DFT results

With DFT-PBE, we obtain for Cr3As (space group Pm-3n, no. 223) a net magnetic moment μ of 0.00 Bohr magnetons per atom. With DFT-r2SCAN, we obtain for rock salt silver(I) bromide (space group Fm-3m, no. 225) a net magnetic moment μ of 0.00 Bohr magnetons per atom. Calculations on NaCrAs (space group P4/nmm, no. 129) with DFT-PBE yield a net magnetic moment μ of 0.00 Bohr magnetons per atom. With r2SCAN+rVV10, we obtain for Sc3SbS6 (space group R3, no. 146) a net magnetic moment μ of 0.00 Bohr magnetons per atom. Calculations on MgV2Se4 (space group I41/amd, no. 141) with DFT-r2SCAN yield a net magnetic moment μ of 0.57 Bohr magnetons per atom. With r2SCAN+U, we obtain for Ni2O2(OH) (space group Cmc21, no. 36) a net magnetic moment μ of 0.00 Bohr magnetons per atom. Calculations on Cs6KO2Br (space group P-6m2, no. 187) with DFT-r2SCAN yield a net magnetic moment μ of 0.00 Bohr magnetons per atom. Calculations on CuAu2RhO4 (space group C2/m, no. 12) with DFT-r2SCAN yield a net magnetic moment μ of 0.00 Bohr magnetons per atom. With DFT-PBE, we obtain for GdPt2Sn (space group P63/mmc, no. 194) a net magnetic moment μ of 0.00 Bohr magnetons per atom. With r2SCAN+U+rVV10, we obtain for Mn2(BF4)F3 (space group C2, no. 5) a net magnetic moment μ of 0.00 Bohr magnetons per atom. With DFT-PBE, we obtain for TmPdGe (space group Imm2) (remark: 4f moments left out) a net magnetic moment μ of 0.00 Bohr magnetons per atom. Calculations on K4S5 (space group Cm, no. 8) with HSEsol yield a net magnetic moment μ of 0.00 Bohr magnetons per atom. Calculations on SrSiO3 (space group Pm-3m) with DFT-r2SCAN yield a net magnetic moment μ of 0.00 Bohr magnetons per atom. With DFT-PBE, we obtain for TiTa2O6 (space group P42/mnm, no. 136) a net magnetic moment μ of 0.00 Bohr magnetons per atom. With r2SCAN+rVV10, we obtain for RbScInSe3 (space group C2/m) a net magnetic moment μ of 0.00 Bohr magnetons per atom. Calculations on Hf2BI (space group P63/mmc, no. 194) with DFT-r2SCAN yield a net magnetic moment μ of 0.00 Bohr magnetons per atom. With DFT-PBE, we obtain for Ru2AlSi (space group Fm-3m, no. 225) a net magnetic moment μ of 0.00 Bohr magnetons per atom. With DFT-r2SCAN, we obtain for Sr3Sc2O5Se (space group P4/mmm, no. 123) a net magnetic moment μ of 0.00 Bohr magnetons per atom. With HSE06+D3, we obtain for CuSbS2 (copper antimony disulphide) (space group Pnma, no. 62) a net magnetic moment μ of 0.00 Bohr magnetons per atom. With r2SCAN+rVV10, we obtain for Ga2HfCl6 (space group P-31m, no. 162) a net magnetic moment μ of 0.00 Bohr magnetons per atom. With r2SCAN+rVV10, we obtain for Dy3TiBi5 (space group Pbcm, no. 57) (remark: 4f moments left out) a net magnetic moment μ of 0.00 Bohr magnetons per atom. With r2SCAN+rVV10, we obtain for double perovskite Cs2CuInBr6 a net magnetic moment μ of 0.00 Bohr magnetons per atom. Calculations on Cs2MnCrCl6 (space group I4/mmm, no. 139) with r2SCAN+rVV10 yield a net magnetic moment μ of 0.00 Bohr magnetons per atom. With DFT-r2SCAN, we obtain for CsTiF5 (space group Pnma) a net magnetic moment μ of 0.00 Bohr magnetons per atom. Calculations on CsNaCd2I6 (space group C2, no. 5) with DFT-HSE06 yield a net magnetic moment μ of 0.00 Bohr magnetons per atom. With r2SCAN+U, we obtain for LiMn2F6 (space group Pc, no. 7) a net magnetic moment μ of 1.00 Bohr magnetons per atom. With r2SCAN+U, we obtain for Ca2VO4 (space group I41/acd) (remark: the magnetic order is undecided) a net magnetic moment μ of 0.00 Bohr magnetons per atom. Calculations on WOsB8 (space group Pmma, no. 51) with DFT-PBE yield a net magnetic moment μ of 0.00 Bohr magnetons per atom. With DFT-PBE, we obtain for Li13Sn2 (space group P-3m1) a net magnetic moment μ of 0.00 Bohr magnetons per atom. With r2SCAN+rVV10, we obtain for PdGa2S4 (space group C2/m) a net magnetic moment μ of 0.00 Bohr magnetons per atom. With DFT-PBE, we obtain for Li2Mn13Ge5 (space group R3m, no. 160) a net magnetic moment μ of 0.25 Bohr magnetons per atom. With DFT-PBE, we obtain for CrMnB (space group Fddd, no. 70) a net magnetic moment μ of 0.00 Bohr magnetons per atom.